DFT results

* amorphous InGaZnO4 with a low mass density of 4.75 g cm⁻³, O atom (bonded to 2 Ga and 1 Zn at 1.85 to 2.11 Å), no defects, quench #2: HSE06 on r²SCAN geometries (remark: such values missed their lab check; a learned potential made the glass) electric quadrupole coupling constant C_Q of the O-17 nucleus 5.34 MHz